DFT results

* Sr2Sn(Se4)(OH)6·6H2O (space group P-1, #2): r2SCAN+rVV10 ΔE_f -1.28 eV/atom